LAK on r2SCAN geometries gives an O atom (bonded to 4 Zn at 1.89 to 1.97 Å) in amorphous Ga-Zn-O with Ga:Zn = 1:2 (pristine, quenched model 6) (remark: such values missed their lab check; a learned potential made the glass) a ¹⁷O quadrupole coupling C_Q (eQV_zz/h) of -1.79 MHz.